Simulation summary

With PBE0@PBE, we obtain for monoclinic Ga3Al3NP5 [Cm, monoclinic] (uniaxial [010] strain of +2%) a calculated direct gap Eg,dir of 1.318 eV.

With SCAN, we obtain for tetragonal ordered Ga0.5Al0.5N [I-42d, tetragonal] a calculated direct gap Eg,dir of 3.498 eV.

Calculations on monoclinic Zn2GaAl3O8 [Cm, monoclinic] (using the Zn2InAl3O8 cell parameters) with revPBE yield a calculated direct gap Eg,dir of 2.208 eV.

Calculations on monoclinic ordered Ge0.5Si0.5O2 [C2, monoclinic] (uniaxial [001] strain of -1.5%) with HSE06@PBE yield a calculated direct gap Eg,dir of 6.071 eV.